Calculated properties

MgSnF4 in Cmc21, No. 36 / r2SCAN with spin–orbit coupling / r²SCAN bandgap including SOC 4.86 eV
Hf3PdPt2Zn2Al in Amm2 / r2SCAN / nearest-neighbour bond length d(Pd–Al) 2.50 Å / nearest-neighbour bond length d(Pd–Zn) 2.59 Å / nearest-neighbour bond length d(Pt–Al) 2.65 Å / nearest-neighbour bond length d(Hf–Pt) 2.78 Å